Simulation summary

[r2SCAN+rVV10] ZnSiAs2(110)/BaF2(110): work per unit area to separate the interface into two free surfaces = 0.23 J/m^2, shortest interatomic distance across the interface = 2.79 Å, interface dipole = 0.63 eV
[r2SCAN+rVV10] NiCl2(0001)/Ag2BaS2(0001): work per unit area to separate the interface into two free surfaces = 0.36 J/m^2, shortest interatomic distance across the interface = 2.98 Å, interface dipole = -0.08 eV
[r2SCAN+rVV10 with HSE06 band edges] Ta(110)/SrCuAs(11-20) (remark: this method failed a lab check: a barrier's change between two metals on one substrate): φBn = 0.27 eV, φBp = 0.25 eV
[r2SCAN meta-GGA] Pb/amorphous Al2O3 (remark: a learned potential made the glass): electrode work function (WF) after interface cleavage = 3.836 eV, rigid work of separation = 0.256 J/m^2
[r2SCAN+rVV10] Im-3m Ta(110) on P63/mmc Mg(0001): work per unit area to separate the interface into two free surfaces = 2.75 J/m^2, shortest interatomic distance across the interface = 2.95 Å, ΔΦ (Ta relative to Mg) = 1.02 eV
[r2SCAN with HSE06 band edges] Hf3Si2 on GaSb(110) (remark: this method failed a lab check: a barrier's change between two contacts on one III–V crystal; this method failed a lab check: a barrier's change between two nitrides or other such compounds on Si or Ge): φBn = 0.36 eV, φBp = 0.18 eV
[r2SCAN+rVV10] CuAu(101) on VB(111) (CrB structure): reversible work per unit area to separate the interface into two free surfaces = 2.90 J/m^2, interfacial distance = 1.87 Å
[r2SCAN+rVV10 with HSE06 band edges] ZrSe2/PtSeTe heterobilayer (remark: unreliable, as it has next to no gap): ΔEc (ZrSe2 relative to PtSeTe) = -1.007 eV
[r2SCAN+rVV10] I-42d CdGeAs2(100) on I-42d ZnSnAs2(100), fit 3: shortest interatomic distance across the interface = 2.44 Å
[r2SCAN+rVV10] Ba(110)/AlN(11−20): interfacial distance = 2.36 Å
[r2SCAN+rVV10] Ta6S(10-1)/HfSe3(001): shortest interatomic distance across the interface = 2.51 Å, interface dipole = -0.86 eV
[r2SCAN meta-GGA] AlAs(001)/NbAl3 interface: specific interfacial energy = 1.25 J/m^2